First-principles data

1. MgPt2In in Fm-3m: DFT-PBEsol formation enthalpy -0.63 eV per atom